rhombohedral LuCd2NbO6 (R3); HSE06 hybrid DFT; theoretical band-gap energy 4.51 eV
tetragonal UFeAs2 (P4/nmm); r2SCAN meta-GGA; maximum local moment m_max 2.94 Bohr magnetons; saturation magnetization 0.00 T; Fermi-level spin polarization magnitude 0.0 %
monoclinic K3LiPt2O6 (C2/m); DFT (PBE); average volume per atom 13.1 A^3/atom
triclinic Co3F7 (P-1); r2SCAN+U; average volume per atom 12.6 A^3/atom